When TaWSe4 (#12) is calculated with PBE+D3(BJ) (remark: doubtful), the DOS within ~0.4 eV of E_F is 0.450 states/eV per atom.

We ran PBEsol on Pd4Ni4Ge3Si5 (Pm) (on the lattice of Co4Ni4Ge3Si5) and found that its DOS within ~0.4 eV of E_F is 0.267 states/eV per atom.

When Ca3P2As4I4 (#156) is calculated with PBE, the DOS within ~0.4 eV of E_F is 0.610 states/eV per atom.

When ordered WSe0.25Te1.75 (#6) (-1.5% biaxial strain in the (001) plane) is calculated with LDA (remark: doubtful: the average over energy may be far from the value at the Fermi level itself, and can even change the other way), the DOS within ~0.4 eV of E_F is 0.268 states/eV per atom.

When Hf3VS8 (#10) (+2% uniaxial strain along [010]) is calculated with PBE+D3(BJ), the DOS within ~0.4 eV of E_F is 0.299 states/eV per atom, the spin polarization near the Fermi level is 79.18 %, the maximum local spin moment is 1.092 Bohr magnetons, the strain energy is 3.246 meV per atom and the tension-positive uniaxial stress is 2.372 GPa.

When Ti3V3Al2C4 (P3m1) is calculated with PBEsol, the DOS within ~0.4 eV of E_F is 0.380 states/eV per atom.

We ran LDA on Hf3Nb2O10 (#139) and found that its DOS within ~0.4 eV of E_F is 0.547 states/eV per atom.

When Pt3Pd4NiSi8 (#6) (-3% uniaxial strain along [100]) is calculated with r2SCAN, the DOS within ~0.4 eV of E_F is 0.247 states/eV per atom.

We ran PBE on MnAu (#221) and found that its DOS within ~0.4 eV of E_F is 0.559 states/eV per atom and its maximum local spin moment is 4.131 Bohr magnetons. Measurements on MnAu (phase not stated) find an ordered moment of 4.6 μB (for Mn, neutron diffraction).

We ran LDA on Cu2Sb-type Mn2Sb (-0.8% biaxial strain in the (001) plane) and found that its DOS within ~0.4 eV of E_F is 0.940 states/eV per atom and its maximum local spin moment is 3.004 Bohr magnetons. Measurements on unstrained Mn2Sb (Cu2Sb type, P4/nmm) find an ordered moment of 3.87 μB (for Mn, site M(II)).

When TiMo3Co8 (#115) is calculated with PBEsol, the DOS within ~0.4 eV of E_F is 1.591 states/eV per atom, the spin polarization near the Fermi level is -11.01 % and the maximum local spin moment is 0.499 Bohr magnetons.

We ran r2SCAN on ordered Co2Ge0.5Si0.5 (#26) (spins ferromagnetic) and found that its DOS within ~0.4 eV of E_F is 0.713 states/eV per atom, its spin polarization near the Fermi level is -39.03 % and its maximum local spin moment is 1.109 Bohr magnetons.